According to r²SCAN, diffusion of interstitial Re in cubic ruthenium monosilicide in Pm-3m has a QTAIM charge of Re in the ground-state configuration of -0.60 e, a Re magnetic moment in the lowest-energy configuration of 0 Bohr magnetons, a ΔV_rel (ground state) of 28.2 Å3, a d_min(Re-Si) in the lowest-energy configuration of 2.54 Å and a d_min(Re-Ru) in the lowest-energy configuration of 2.96 Å. According to r²SCAN, Re substituting for W in amorphous W2C (site-averaged) (remark: a learned potential made the glass) has an electrons lost by Re according to Bader charge analysis of 0.26 e, an atomic volume of Re from Bader analysis of 15.4 Å3, a μ(Re) of 0 Bohr magnetons and a nearest-neighbour distance from Re of 2.12 Å. According to r²SCAN, an added Re atom in a-Cu50Ta50 (inserted into the largest voids, then relaxed, average over sites) (remark: a learned potential made the glass) has a QB(Re) at the TS of the lowest-Ea hop of -0.87 e, an atoms-in-molecules (AIM) volume of Re at the saddle of the easiest diffusion jump of 19.4 Å3, a Re magnetic moment at the saddle point of the easiest hop of 0 Bohr magnetons and a nearest-neighbour distance of Re at the saddle point of the lowest-barrier hop of 2.42 Å. At the r²SCAN level, an added Re atom in a-Ta75Si25 (inserted into the largest voids, then relaxed, average over sites) (remark: a learned potential made the glass) shows a QB(Re) at the TS of the lowest-Ea hop of -1.31 e, an atoms-in-molecules (AIM) volume of Re at the saddle of the easiest diffusion jump of 20.4 Å3, a Re magnetic moment at the saddle point of the easiest hop of 0 Bohr magnetons and a nearest-neighbour distance of Re at the saddle point of the lowest-barrier hop of 2.46 Å. According to r²SCAN, Re on Al's site in AuAl2 in Fm-3m has a QTAIM atomic charge q(Re) of 0.08 e, a Re magnetic moment of 0.82 Bohr magnetons, a trace of the relaxation volume tensor of 0.2 Å3, a closest Re-Au contact of 2.62 Å and a closest Re-Al contact of 2.97 Å.